Computed values

Task: estimate the r2SCAN + T-matrix and Boltzmann transport result for selenium at the carbon position (Se_{C}) in 4H-SiC (4H, hexagonal carbon site, +2 charge state, electron-phonon scattering neglected, isotropic average) (remark: this method missed its lab check on dopants that give free carriers; the defect's scattering is probably a little low).
Answer: lattice thermal conductivity (LTC) with 1 × 10^17 defects/cm^3 at T = 300 K 426 W/m-K, phononic thermal conductivity at 300 K with 1 × 10¹⁸ defects per cubic centimeter 408 W/m-K, lattice thermal conductivity (LTC) with 1 × 10^19 defects/cm^3 at T = 300 K 326 W/m-K and κph (T = 300 K, N_def = 1 × 10²⁰ cm⁻³) 178 W/m-K